At the r2SCAN level, MgSc$_{2}$Zn in P4/mmm (cell parameters taken from Sc$_{2}$AgZn) shows an ab-plane electron-phonon resistivity at 300 K of 31.87 micro-ohm cm, a c-axis electron-phonon resistivity at 300 K of 35.64 micro-ohm cm, an electron-phonon interaction constant lambda of 0.296 and an electronic mean free path at T = 300 K of 4.189 nm.
At the MACE-MPA-0 (machine-learned potential) level, Ag$_{2}$Al$_{2}$SSe$_{2}$Te in P1 shows a polycrystalline transverse sound velocity of 1.831 km/s and a Debye temperature from elastic constants of 206.8 K.
At the r2SCAN+SOC level, Cu$_{2}$Ga$_{2}$ScY in P$\bar{3}$m1 (at 3 GPa) shows a theoretical bandgap energy of 0.00 eV.
At the r2SCAN-L level, CsRbSn2O3 in R-3m (at 6 GPa) shows a volume per atom of 21.3 Å^3/atom.
At the HSE06 level, BaBrO$_{6}$RbSr in R3m shows a theoretical minimum direct band gap of 2.769 eV.
At the optB88-vdW level, Ag2HgSe4 in I41/a shows a K$_{0}$ of 37 GPa.
According to AM05, AlPSi in Cm has a volume per atom of 20.5 Å^3/atom.
At the PET-OMat-S (machine-learned potential) level, HfPtPdZn in I-4m2 shows a Hill shear modulus of 41.09 GPa, a Hill Young's modulus E$_{H}$ of 113.8 GPa, an elastic constant C$_{11}$ of 172.9 GPa, an elastic constant C$_{12}$ of 153.8 GPa, an elastic constant C$_{13}$ of 155.4 GPa and an elastic constant C$_{33}$ of 237.4 GPa.